Simulation summary

CdMgO4Zn2 (Amm2, #38), (0 1 0) face, 4.0 Å film | revTPSS | calculated band gap Eg: 0.0 eV